Simulation summary

r²SCAN+rVV10 gives the (100) facet of Zr2NiAs [P2_1/m] (spin-paired calculation) a work function of 4.16 eV.